Simulation summary

formula, space group, case, theory, IP [eV]
monoclinic PtSnSe4, C2/m, "sheet, 1 layer", PBE+rVV10L, 5.45
(010) monoclinic ordered Sc0.5Al0.5N surface, Cm, 10.1 Å film, DFT-PBE, 4.47
monoclinic ordered Hf0.5Zr0.5S2, P2/m, "sheet, 1 layer", DFT (LDA), 6.34
SnGeSb4Se8, C2/m, "sheet, 2 layers", DFT-HSE06, 5.45